First-principles data

| Crystal | Space group | Case | experiment | Theory | Remark | Result |
|---|---|---|---|---|---|---|
| Ni2 Sc1 Si2 | I4/mmm | constrained to the LaNi2Si2 lattice | - | r²SCAN | - | computed bandgap 0.00 eV |
| WAg | Pm-3m | at 4 GPa | - | EAM (force field) | without LO-TO splitting | highest phonon wavenumber at q = 0 (without LO–TO splitting) 198 cm⁻¹ |
| Ge1 O8 Si2 Zr1 | Pm | - | - | GGA-PBEsol | - | formation enthalpy -2.61 eV/atom |
| Be2 Pt1 Ru1 | P4/mmm | under an applied pressure of 2 GPa | - | GGA-PBE | doubtful | lowest q = 0 optical phonon frequency ν_opt (minus sign if imaginary) 210.3 cm⁻¹ |
| cubic cadmium selenide | F-43m | uniaxial strain ∥ [001]: +3%, transverse dimensions constant | unstrained CdSe (zincblende, F-43m): zone-centre TO phonon 169 cm⁻¹ (300 K) | PET-OMat-S (machine-learned potential) | without LO-TO splitting | highest phonon wavenumber at q = 0 (without LO–TO splitting) 148 cm⁻¹ |
| LaSc2N3 | P-3m1 | - | - | GGA-PBEsol | without LO-TO splitting | highest phonon wavenumber at q = 0 (without LO–TO splitting) 577 cm⁻¹ |
| LaAuTi2O6 | P4/mmm | on the lattice of LaAgTi2O6 | - | GGA-PBE | - | average nearest-neighbor distance ⟨dNN⟩ 2.103 Å; avg. NN distance at the Au site (12 neighbors) 2.860 Å |
| C1 In1 N1 Zr1 | P4/mmm | - | - | SevenNet-0 (machine-learned potential) | - | volume per atom 12.9 Å³ per atom |
| Ba2SrTi3O9 | Pm | +1.6% biaxial strain in the (001) plane, other dimensions held | - | GGA-PBE | - | effective mass of electrons 0.94 mₑ |
| Al1 Ga1 In1 P3 | Cm | uniaxial strain ∥ [010]: -4.5%, transverse dimensions constant | - | GW (G0W0@PBE) | - | computed bandgap 1.73 eV |
| Mg6 O7 Sn1 | R-3m | - | - | MACE-MPA-0 (machine-learned potential) | - | lowest q = 0 optical phonon frequency ν_opt (minus sign if imaginary) -69.46 cm⁻¹ |
| In2Al3P4As | R3m | - | - | GGA-PBEsol | - | B0 75 GPa |